Simulation summary

With PET-OMat-S (machine-learned potential), we obtain for orthorhombic Mo₃Pt₅ in Pmm2, No. 25 (remark: without LO-TO splitting) a highest zone-center phonon frequency of 186 cm⁻¹.
Calculations on C28H30O2S2 in P-1 (at 3 GPa) with r²SCAN+D3(BJ) (remark: without LO-TO splitting) yield a highest zone-center phonon frequency of 3231 cm⁻¹.
Calculations on orthorhombic Ca₄MgZn₃Ge₄ in Imm2, No. 44 with SevenNet-0 (machine-learned potential) (remark: without LO-TO splitting) yield a highest zone-center phonon frequency of 276 cm⁻¹.
With DFT-LDA, we obtain for trigonal TePCl in P3m1, No. 156 (remark: without LO-TO splitting) a highest zone-center phonon frequency of 357 cm⁻¹.
Calculations on Ag2CdSiSSe3 in Cm with GAM (remark: without LO-TO splitting) yield a highest zone-center phonon frequency of 462 cm⁻¹.
Calculations on rhombohedral SrLa₂SnO₆ in R3̄, No. 148 with SG4 (remark: without LO-TO splitting) yield a highest zone-center phonon frequency of 602 cm⁻¹.
With PET-OMAD-S (machine-learned potential), we obtain for orthorhombic ordered Sn₀.₃₇₅Si₀.₆₂₅ in Pmm2, No. 25 (remark: without LO-TO splitting) a highest zone-center phonon frequency of 439 cm⁻¹.
Calculations on YAgTe2 in C2/m with PET-OMAD-S (machine-learned potential) (remark: without LO-TO splitting) yield a highest zone-center phonon frequency of 173 cm⁻¹.
Calculations on rhombohedral potassium hexafluoroantimonate (KSbF₆) in R3̄, No. 148 (on the lattice of KUF6) with DFT (PBEsol) (remark: doubtful; without LO-TO splitting) yield a highest zone-center phonon frequency of 610 cm⁻¹.
Calculations on monoclinic Cs₂PbBr₄ in C2/m, No. 12 with PET-MAD-S 1.6 (machine-learned potential) (remark: without LO-TO splitting) yield a highest zone-center phonon frequency of 128 cm⁻¹.
With PET-OMat-S (machine-learned potential), we obtain for PdNi2 in C2/m (remark: without LO-TO splitting) a highest zone-center phonon frequency of 259 cm⁻¹.
With SG4, we obtain for HgGaSbSe in R3m (remark: without LO-TO splitting) a highest zone-center phonon frequency of 229 cm⁻¹.
With DFT (PBEsol), we obtain for rhombohedral Au₃NbSe₃Te in R3m, No. 160 (remark: without LO-TO splitting) a highest zone-center phonon frequency of 271 cm⁻¹.
Calculations on rhombohedral Ta₄Si₃P in R3̄m, No. 166 with PET-MAD-S 1.6 (machine-learned potential) (remark: without LO-TO splitting) yield a highest zone-center phonon frequency of 405 cm⁻¹.
Calculations on trigonal SnSi₅CGe₅ in P3m1, No. 156 with PET-OMAD-S (machine-learned potential) (remark: without LO-TO splitting) yield a highest zone-center phonon frequency of 725 cm⁻¹.
Calculations on Cu5SnPb in P4/mmm with PET-OMat-S (machine-learned potential) (remark: without LO-TO splitting) yield a highest zone-center phonon frequency of 205 cm⁻¹.
With HISS, we obtain for tetragonal HfTiNbSn in P4mm, No. 99 (remark: without LO-TO splitting) a highest zone-center phonon frequency of 266 cm⁻¹.
Calculations on tetragonal TaCu₂Al in P4/mmm, No. 123 with DFT (PBEsol) (remark: without LO-TO splitting) yield a highest zone-center phonon frequency of 295 cm⁻¹.
Calculations on orthorhombic Pd₃Al₅ in Pmmm, No. 47 with MACE-MPA-0 (machine-learned potential) (remark: without LO-TO splitting) yield a highest zone-center phonon frequency of 329 cm⁻¹.
With DFT (PBEsol), we obtain for orthorhombic WSn₂ in Fddd, No. 70 (remark: without LO-TO splitting) a highest zone-center phonon frequency of 220 cm⁻¹.
Calculations on orthorhombic BaAu₂SiSe₄ in I222, No. 23 with DFT (PBEsol) (remark: without LO-TO splitting) yield a highest zone-center phonon frequency of 403 cm⁻¹.
Calculations on LiCd2GaTe4 in I-4 with MACE-MPA-0 (machine-learned potential) (remark: without LO-TO splitting) yield a highest zone-center phonon frequency of 310 cm⁻¹.
With PET-MAD-S 1.6 (machine-learned potential), we obtain for orthorhombic Nb₂AlSn₃ in Fdd2, No. 43 (remark: without LO-TO splitting) a highest zone-center phonon frequency of 284 cm⁻¹.
With DFT (PBEsol), we obtain for hexagonal Pb₃S₂Te in P6₃mc, No. 186 (remark: without LO-TO splitting) a highest zone-center phonon frequency of 244 cm⁻¹.
Calculations on orthorhombic RhCu₅ in Cmmm, No. 65 with PET-OMat-S (machine-learned potential) (remark: without LO-TO splitting) yield a highest zone-center phonon frequency of 245 cm⁻¹.
Calculations on hexagonal CaMgGa₄ in P6/mmm, No. 191 with PET-OMAD-S (machine-learned potential) (remark: without LO-TO splitting) yield a highest zone-center phonon frequency of 233 cm⁻¹.
Calculations on hexagonal Sc₄ZnC₂Pb in P6̄m2, No. 187 with PET-OMAD-S (machine-learned potential) (remark: without LO-TO splitting) yield a highest zone-center phonon frequency of 490 cm⁻¹.
Calculations on hexagonal lithium antimonide in P6₃/mmc, No. 194 (+3.6% biaxial strain in the (0001) plane, other dimensions held) with DFT (PBEsol) (remark: without LO-TO splitting) yield a highest zone-center phonon frequency of 423 cm⁻¹.
Calculations on tetragonal Ti₂Ni₄CdGa in P4/mmm, No. 123 with DFT (PBEsol) (remark: without LO-TO splitting) yield a highest zone-center phonon frequency of 281 cm⁻¹.
With PET-OMat-S (machine-learned potential), we obtain for cubic HfMnRhNi in F4̄3m, No. 216 (remark: without LO-TO splitting) a highest zone-center phonon frequency of 192 cm⁻¹.
Calculations on rhombohedral GeMoF₆ in R3̄, No. 148 with DFT (PBEsol) (remark: without LO-TO splitting) yield a highest zone-center phonon frequency of 582 cm⁻¹.
With MACE-MPA-0 (machine-learned potential), we obtain for cubic Ta₃Ni in Pm3̄n, No. 223 (remark: without LO-TO splitting) a highest zone-center phonon frequency of 117 cm⁻¹.